Computed values

ScTaIr2Sb2 [Pmn21]
functional: HSE06 with spin–orbit coupling
undoped conductivity over relaxation time (a, 600 K): 0.00012 ×10¹⁸ per Ω m s
undoped conductivity over relaxation time (a, 900 K): 0.0080 ×10¹⁸ per Ω m s
undoped conductivity over relaxation time (b, 600 K): 2.7e-05 ×10¹⁸ per Ω m s
undoped conductivity over relaxation time (b, 900 K): 0.0017 ×10¹⁸ per Ω m s
undoped conductivity over relaxation time (c, 600 K): 9.3e-05 ×10¹⁸ per Ω m s
undoped conductivity over relaxation time (c, 900 K): 0.0063 ×10¹⁸ per Ω m s